gas-phase dissociative ionization e⁻ + GeCl(NMe2) → GeCl + NMe2⁺ + 2 e⁻ by ωB97M-V//ωB97X-D3(BJ) (remark: not checked against measurements; a ground state's spin is unsure; the ion is taken intact, though it has a lower isomer) => thermochemical threshold at 0 K 12.10 eV
the gas-phase dissociative ionization e⁻ + ZrF(NMe2) → ZrF + NMe2⁺ + 2 e⁻ by ωB97M-V//ωB97X-D3(BJ) (remark: not checked against measurements; a ground state's spin is unsure; the ion is taken intact, though it has a lower isomer) => thermochemical threshold at 0 K 12.49 eV
gas-phase dissociative ionization e⁻ + ZnEt(SMe) → Zn(SMe)⁺ + C2H5 + 2 e⁻ by CCSD(T)//ωB97X-D3(BJ) (remark: not checked against measurements) => thermochemical threshold at 0 K 10.73 eV
non-resonant production of the fragment ion pair Os⁺ + OH⁻ by electron impact on gaseous Os(OH) by CCSD(T)//ωB97X-D3(BJ) (remark: not checked against measurements; includes a large, rough spin-orbit shift) => thermochemical threshold at 0 K 10.07 eV
the gas-phase dissociative ionization e⁻ + MoSCl3 → MoCl3 + S⁺ + 2 e⁻ by ωB97M-V//ωB97X-D3(BJ) (remark: not checked against measurements) => thermochemical threshold at 0 K 14.14 eV
gas-phase dissociative ionization e⁻ + BMe(OEt) → BMe + OEt⁺ (rearranged) + 2 e⁻ by ωB97M-V//ωB97X-D3(BJ) (remark: not checked against measurements) => thermochemical threshold at 0 K 10.79 eV
electron-impact dissociative attachment of MoO(OH)$_{2}$ gas forming Mo(OH)$_{2}$ and O⁻ by CCSD(T)//ωB97X-D3(BJ) (remark: not checked against measurements; some of this molecule's thresholds have a large triples correction; a ground state's spin is unsure) => thermochemical threshold at 0 K 5.42 eV
the gas-phase dissociative ionization e⁻ + SFCl → SF + Cl⁺ + 2 e⁻ by PBE0-D3(BJ)//ωB97X-D3(BJ) (remark: not checked against measurements) => thermochemical threshold at 0 K 15.81 eV
gas-phase ion-pair formation e⁻ + BMe(NH2)2 → B(NH2)2⁺ + CH3⁻ + e⁻ by CCSD(T)//ωB97X-D3(BJ) (remark: not checked against measurements) => thermochemical threshold at 0 K 10.23 eV
the gas-phase dissociative electron attachment e⁻ + MoCl3(NMe2) → MoCl3⁻ + NMe2 by PBE0-D3(BJ)//ωB97X-D3(BJ) (remark: not checked against measurements) => thermochemical threshold at 0 K 0.41 eV
gas-phase dissociative ionization e⁻ + HfCpH → HfH⁺ + Cp + 2 e⁻ by B2GP-PLYP-D3(BJ)//ωB97X-D3(BJ) (remark: not checked against measurements; a ground state's spin is unsure; a structure keeps a stray imaginary mode) => thermochemical threshold at 0 K 11.44 eV
electron-impact dissociative attachment of CoOCl$_{2}$ gas forming CoOCl and Cl⁻ by ωB97M-V//ωB97X-D3(BJ) (remark: not checked against measurements; the double hybrid and the other functionals disagree) => thermochemical threshold at 0 K -1.99 eV
gas-phase ion-pair formation e⁻ + GaMe2(dmae) → GaMe(dmae)⁺ + CH3⁻ + e⁻, dmae: 2-dimethylaminoethoxo by r²SCAN-D4//ωB97X-D3(BJ) (remark: not checked against measurements) => thermochemical threshold at 0 K 8.35 eV
gas-phase electron-impact dissociative ionization e + IF$_{2}$ → IF⁺ + F + 2e by r²SCAN-D4//ωB97X-D3(BJ) (remark: not checked against measurements) => thermochemical threshold at 0 K 12.73 eV
gas-phase dissociative ionization e⁻ + Hf(OMe)3(SMe) → Hf(OMe)2(SMe)⁺ + OCH3 + 2 e⁻ by B2GP-PLYP-D3(BJ)//ωB97X-D3(BJ) (remark: not checked against measurements) => thermochemical threshold at 0 K 11.26 eV
the gas-phase dissociative ionization e⁻ + RuO2H → Ru(O)H⁺ + O + 2 e⁻ by CCSD(T)//ωB97X-D3(BJ) (remark: not checked against measurements; some of this molecule's thresholds have a large triples correction; a ground state's spin is unsure) => thermochemical threshold at 0 K 14.44 eV
electron-impact dissociative attachment of TaOCl$_{3}$ gas forming TaOCl$_{2}$ and Cl⁻ by B2GP-PLYP-D3(BJ)//ωB97X-D3(BJ) (remark: not checked against measurements) => thermochemical threshold at 0 K 1.42 eV
the gas-phase dissociative ionization e⁻ + Ta(NtBu)(OH)2 → Ta(OH)2 + NtBu⁺ (rearranged) + 2 e⁻ by B2GP-PLYP-D3(BJ)//ωB97X-D3(BJ) (remark: not checked against measurements; a ground state's spin is unsure; spin-contaminated) => thermochemical threshold at 0 K 12.01 eV
gas-phase electron-impact dissociative ionization e + LuOF → LuF⁺ + O + 2e by ωB97M-V//ωB97X-D3(BJ) (remark: not checked against measurements) => thermochemical threshold at 0 K 12.23 eV
gas-phase ion-pair formation e⁻ + GaCl2(OiPr) → GaCl(OiPr)⁺ + Cl⁻ + e⁻ by PBE0-D3(BJ)//ωB97X-D3(BJ) (remark: not checked against measurements) => thermochemical threshold at 0 K 8.07 eV
gas-phase dissociative electron attachment e⁻ + MeNO2 → CH2NO2⁻ + H, parent molecule: nitromethane by B2GP-PLYP-D3(BJ)//ωB97X-D3(BJ) (remark: not checked against measurements) => thermochemical threshold at 0 K 1.80 eV
electron-impact dissociative attachment of TiH$_{2}$Cl$_{2}$ gas forming TiHCl$_{2}$ and H⁻ by r²SCAN-D4//ωB97X-D3(BJ) (remark: not checked against measurements) => thermochemical threshold at 0 K 1.68 eV
electron-induced heterolytic dissociation MnCl(CO)$_{2}$ → MnCl(CO)⁻ + CO⁺ in the gas phase by B2GP-PLYP-D3(BJ)//ωB97X-D3(BJ) (remark: not checked against measurements; spin-contaminated) => thermochemical threshold at 0 K 13.66 eV
the gas-phase dissociative electron attachment e⁻ + ZrMe → Zr + CH3⁻ by ωB97M-V//ωB97X-D3(BJ) (remark: not checked against measurements; a ground state's spin is unsure; an atom's spin-orbit lowering may be too small) => thermochemical threshold at 0 K 2.55 eV
gas-phase dissociative electron attachment e⁻ + n-C5H12 → CH3CHCH2CH2CH3 + H⁻, parent molecule: pentane by ωB97M-V//ωB97X-D3(BJ) (remark: not checked against measurements) => thermochemical threshold at 0 K 3.39 eV
the gas-phase dissociative electron attachment e⁻ + Ir(MeCp)(CO) → Ir(CO)⁻ + MeCp by ωB97M-V//ωB97X-D3(BJ) (remark: not checked against measurements; a ground state's spin is unsure) => thermochemical threshold at 0 K 2.27 eV
gas-phase dissociative ionization e⁻ + BMe3(OH2) → BMe3 + H2O⁺ + 2 e⁻ by ωB97M-V//ωB97X-D3(BJ) (remark: not checked against measurements) => thermochemical threshold at 0 K 12.53 eV
gas-phase ion-pair formation e⁻ + AsH(NHMe)2 → As(NHMe)2⁺ + H⁻ + e⁻ by CCSD(T)//ωB97X-D3(BJ) (remark: not checked against measurements) => thermochemical threshold at 0 K 8.09 eV
the gas-phase dissociative ionization e⁻ + Ge(OMe) → Ge + OCH3⁺ (rearranged) + 2 e⁻ by CCSD(T)//ωB97X-D3(BJ) (remark: not checked against measurements; an atom's spin-orbit lowering may be too small) => thermochemical threshold at 0 K 10.84 eV
gas-phase dissociative ionization e⁻ + SnMe2(OMe) → SnMe(OMe)⁺ + CH3 + 2 e⁻ by CCSD(T)//ωB97X-D3(BJ) (remark: not checked against measurements) => thermochemical threshold at 0 K 9.35 eV
the gas-phase dissociative ionization e⁻ + Mo(EtCp)H2 → MoH2 + EtCp⁺ + 2 e⁻ by PBE0-D3(BJ)//ωB97X-D3(BJ) (remark: not checked against measurements; a ground state's spin is unsure) => thermochemical threshold at 0 K 11.17 eV
reaction SbI$_{3}$(g) + e⁻ → SbI$_{2}$⁺(g) + I⁻(g) + e⁻ by ωB97M-V//ωB97X-D3(BJ) (remark: not checked against measurements) => thermochemical threshold at 0 K 6.89 eV